When Hf2MnPt9 in P4/mmm (spins alternating (100) planes) is calculated with HSE06, the D(E) averaged from about 0.4 eV below to about 0.4 eV above EF is 0.424 states/eV per atom and the maximum site-projected spin moment is 4.460 Bohr magnetons.

We ran LDA on Tl2CuMnCl6 in C2/m (spins 120° spiral) and found that its D(E) averaged from about 0.4 eV below to about 0.4 eV above EF is 0.165 states/eV per atom and its maximum site-projected spin moment is 3.553 Bohr magnetons.

We ran HSE06 on Ca4Cu8PbGeAs6 in I-42m and found that its D(E) averaged from about 0.4 eV below to about 0.4 eV above EF is 0.218 states/eV per atom.

When Zr8C4O in P-4m2 (+1.5% biaxial strain in the (001) plane) is calculated with PBEsol, the D(E) averaged from about 0.4 eV below to about 0.4 eV above EF is 0.565 states/eV per atom, the total energy per atom referenced to zero strain is 8.148 meV per atom and the half-trace of the in-plane stress tensor (compression negative) is 5.649 GPa.

We ran r²SCAN on Si5S6 in C2/m (+1.6% uniaxial strain along [100]) and found that its D(E) averaged from about 0.4 eV below to about 0.4 eV above EF is 0.280 states/eV per atom and its total energy per atom referenced to zero strain is 0.347 meV per atom.

We ran BEEF-vdW on CoNiPt2 in Pmmm (Pmmm order with 17% unlike pairs) and found that its D(E) averaged from about 0.4 eV below to about 0.4 eV above EF is 1.251 states/eV per atom, its spin polarization near the Fermi level is -47.87 % and its maximum site-projected spin moment is 1.874 Bohr magnetons.

When Al3B5Sb5As3 in P3m1 is calculated with TPSS, the D(E) averaged from about 0.4 eV below to about 0.4 eV above EF is 0.142 states/eV per atom.

We ran PBEsol on Fe2Mn in C2/m (-1.5% uniaxial strain along [010]) and found that its D(E) averaged from about 0.4 eV below to about 0.4 eV above EF is 1.153 states/eV per atom, its maximum site-projected spin moment is 1.418 Bohr magnetons, its total energy per atom referenced to zero strain is 1.794 meV per atom and its uniaxial normal stress (compression negative) is -3.554 GPa.

When WSn3S2Se6 in P3m1 is calculated with HSE06, the D(E) averaged from about 0.4 eV below to about 0.4 eV above EF is 0.095 states/eV per atom.

When HgInGa4Se8 in P-42m (-1% biaxial strain in the (001) plane) is calculated with r²SCAN (remark: doubtful: the average over energy may be far from the value at the Fermi level itself, and can even change the other way), the D(E) averaged from about 0.4 eV below to about 0.4 eV above EF is 0.236 states/eV per atom.

We ran r²SCAN on NbIrCuAl in P4/nmm and found that its D(E) averaged from about 0.4 eV below to about 0.4 eV above EF is 0.603 states/eV per atom and its energy relative to the ordered F-43m structure is 94.81 meV per atom.

When Co9B2Ge4 in I-42m is calculated with PBEsol, the D(E) averaged from about 0.4 eV below to about 0.4 eV above EF is 0.875 states/eV per atom, the spin polarization near the Fermi level is -21.42 % and the maximum site-projected spin moment is 0.509 Bohr magnetons.